RPBE gives oxygen vacancy near the SiO2/Ge(001) interface (0.5 Å into the amorphous SiO2 from interface 1, total charge 0, reaction: Si-Ge + H2 → Si-H + H-Ge) (remark: one path at one site in one model; an end point may not be fully relaxed; may include a change elsewhere in the stack; the path dips below its start; the reactants have a lower arrangement; not checked against measurements) a total-energy change from initial to final state of -0.35 eV.

r2SCAN gives a silicon dangling bond back-bonded to three silicon atoms near the interface of HfO2 with Si(001) (0.7 Å into the Si from interface 2, the lower (001) face of Si against HfO2, total charge 0, reaction: among the atoms of Si-H + HCl, a step that breaks Si-H, O-H and Hf-Cl and forms Si-Cl, Hf-Cl, Hf-H and H-H) (remark: one path at one site in one model; not checked against measurements) a total-energy change from initial to final state of -0.16 eV.

RPBE gives a regular Hf-O bond near the o-Hf0.5Zr0.5O2(100)/a-Al2O3 interface (0.0 Å into the amorphous Al2O3 from interface 1, total charge 0, reaction: among the atoms of Hf-O + H2, a step that breaks Hf-O and H-H and forms Zr-H, Al-H and O-H) (remark: one path at one site in one model; not checked against measurements) a total-energy change from initial to final state of 0.75 eV.

HISS gives a non-defective Al-O bond near the Al2O3-on-InAs(001) interface (In-terminated) (2.4 Å into the amorphous Al2O3 from interface 1, the upper cation-terminated (001) face of InAs against Al2O3, total charge 0, reaction: among the atoms of Al-O + H2, a step that breaks O-Al, O-Al, Al-O, Al-O, Al-O, Al-O and H-H and forms In-H, Al-O, Al-O, O-Al and O-H) (remark: one path at one site in one model; an end point may not be fully relaxed; not checked against measurements) a total-energy change from initial to final state of 0.14 eV.

HISS predicts that a Si dangling bond (backed by one Ge, one O and one Si) near the interface of SiO2 on Si0.5Ge0.5(001) strained to Si (0.7 Å into the Si0.5Ge0.5 from interface 2, total charge 0, reaction: Si• + HF → Si-F + H) (remark: one path at one site in one model; the released atom ends up bonded, not free; an end point may not be fully relaxed; the path dips below its start; the path dips below its end; not checked against measurements) has a total-energy change from initial to final state of -0.88 eV.

HSE06 gives an O vacancy near the interface of Al2O3 on Al0.25Ga0.75N(0001) (1.1 Å into the amorphous Al2O3 from interface 2, the N face, (000-1), of Al0.25Ga0.75N against Al2O3, total charge +2, reaction: among the atoms of H in the O vacancy + H on a nearby anion, a step that breaks Al-O, Al-O, O-Al and O-H and forms O-H) (remark: one path at one site in one model; not checked against measurements) a total-energy change from initial to final state of -0.34 eV.

r2SCAN+rVV10 gives trivalent Si center back-bonded to two Si atoms and one O atom near the Si(001)/HfSiO4 interface (0.6 Å into the Si from interface 2, the lower (001) face of Si against HfSiO4, total charge 0, reaction: Si-H + HF → Si-F + H2) (remark: one path at one site in one model; an end point may not be fully relaxed; not checked against measurements) a total-energy change from initial to final state of -0.78 eV.

r2SCAN+rVV10 predicts that a normal Si-O bond in the near-interface region of SiO2 on Si-strained Si0.75Ge0.25(001) (0.8 Å into the amorphous SiO2 from interface 1, total charge 0, reaction: among the atoms of Si-O + HCl, a step that breaks Cl-H and forms Si-Cl and O-H) (remark: one path at one site in one model; not checked against measurements) has a total-energy change from initial to final state of 1.22 eV.

HSE06 gives an Si2=N• dangling bond near the Si3N4/polar Al0.25Ga0.75N interfaces (4.8 Å into the amorphous Si3N4 from interface 2, the N face, (000-1), of Al0.25Ga0.75N against Si3N4, total charge 0, reaction: N-H + H′2 → N-H′ + HH′) (remark: one path at one site in one model; not checked against measurements) a total-energy change from initial to final state of 0.00 eV.

RPBE gives a dangling bond on an As atom bonded to two Ga and one As, near the interface of Al2O3 deposited on the As-terminated GaAs(001) surface (1.2 Å into the GaAs from interface 1, the upper As-terminated (001) face of GaAs against Al2O3, total charge 0, reaction: As• + HF → As-F + H) (remark: one path at one site in one model; the released atom ends up bonded, not free; an end point may not be fully relaxed; the path dips below its start; not checked against measurements) a total-energy change from initial to final state of 1.16 eV.

HISS gives a normal Ga–O bond near the Al2O3/GaN interface on the (0001) face (0.1 Å into the amorphous Al2O3 from interface 1, the Ga face, (0001), of GaN against Al2O3, total charge 0, reaction: among the atoms of Ga-O + HF, a step that breaks Ga-O, Al-F, O-H and Al-F and forms Ga-F, O-H, O-Al and O-Al) (remark: one path at one site in one model; not checked against measurements) a total-energy change from initial to final state of 1.28 eV.

r2SCAN+rVV10 predicts that an ordinary Si-N bond near the interface of Si3N4 with Si(001) (1.8 Å into the amorphous Si3N4 from interface 1, total charge 0, reaction: among the atoms of Si-N + H2, a step that breaks H-H and forms Si-H, Si-H and N-H) (remark: one path at one site in one model; not checked against measurements) has a total-energy change from initial to final state of 1.12 eV.

r2SCAN+rVV10 predicts that an O vacancy near the interface of SiO2 on the polar faces of 4H-SiC (0.4 Å into the amorphous SiO2 from interface 2, the C face, (000-1), of 4H-SiC against SiO2, total charge 0, reaction: Si-C + NH3 → Si-NH2 + H-C) (remark: one path at one site in one model; an end point may not be fully relaxed; not checked against measurements) has a total-energy change from initial to final state of -0.87 eV.

HISS gives a near-interface Ga dangling bond backed by three N, SiO2 on the polar faces of GaN (0.7 Å into the GaN from interface 1, the Ga face, (0001), of GaN against SiO2, total charge 0, reaction: among the atoms of Ga-H + HF, a step that breaks Ga-H and F-H and forms Ga-F, Ga-H and H-H) (remark: one path at one site in one model; an end point may not be fully relaxed; the path dips below its start; the path dips below its end; not checked against measurements) a total-energy change from initial to final state of 0.14 eV.

r2SCAN+rVV10 predicts that an O vacancy near the interface of amorphous Al2O3 on amorphous SiO2 (0.9 Å into the amorphous SiO2 from interface 1, total charge 0, reaction: Si-Si + H2O → Si-OH + H-Si) (remark: one path at one site in one model; an end point may not be fully relaxed; the path dips below its end; the products have a lower arrangement; not checked against measurements) has a total-energy change from initial to final state of 0.72 eV.

HSE06 predicts that silicon dangling bond with two N neighbors and one O neighbor, near the interface between Si(001) and Si4O5N2 (1.9 Å into the amorphous Si4O5N2 from interface 1, total charge 0, reaction: Si-Cl + H2O → Si-OH + HCl) (remark: one path at one site in one model; not checked against measurements) has a total-energy change from initial to final state of -0.33 eV.